Calculated properties

Task: estimate the HSE06 with r²SCAN's spin-orbit shift result for the 2D heterostructure GeI2/GeH.
Answer: calculated band gap Eg of GeH 1.95 eV and calculated band gap Eg of GeI2 2.66 eV

Task: estimate the r2SCAN result for rhombohedral TaNbC2 in R-3m.
Answer: B0 325 GPa

Task: estimate the r²SCAN+rVV10 with HSE06 band edges result for the 2D heterostructure Mg(OH)2/WSTe (remark: this method failed a lab check: barrier for holes).
Answer: valence band offset Ev(WSTe) − Ev(Mg(OH)2) 1.09 eV

Q: What does r²SCAN+rVV10 give for the P4/nmm ZrSiS (001)/Fm-3m Au (111) interface?
A: The work per unit area to separate the interface into two free surfaces is 0.808 J m-2, the shortest nearest-neighbour distance across the interface is 2.56 Å and the contact potential difference is -0.401 eV.

Q: What does r²SCAN+rVV10 give for the Pnma MgB4 (001)/Cmce Bi2TeO6 (110) interface?
A: The work per unit area to separate the interface into two free surfaces is 3.38 J m-2, the shortest nearest-neighbour distance across the interface is 1.39 Å and the interface dipole barrier is -0.661 eV.

Task: estimate the HSE06 with spin-orbit coupling where it matters, over all directions result for orthorhombic SrCa2O3 in Immm.
Answer: me* 0.54 m₀

Task: estimate the HSE06 with spin–orbit coupling result for the interface of Al0.375Ga0.625P with GaP grown on GaP(001).
Answer: conduction band offset Ec(GaP) − Ec(Al0.375Ga0.625P) 0.220 eV, valence band offset Ev(Al0.375Ga0.625P) − Ev(GaP) -0.217 eV, calculated band gap Eg of Al0.375Ga0.625P 2.21 eV and calculated band gap Eg of GaP 2.22 eV

Task: estimate the r²SCAN+rVV10 with HSE06 band edges result for the 2D heterostructure MoSeTe/WSSe (remark: this method failed a lab check: barrier for holes).
Answer: valence band offset Ev(WSSe) − Ev(MoSeTe) -0.202 eV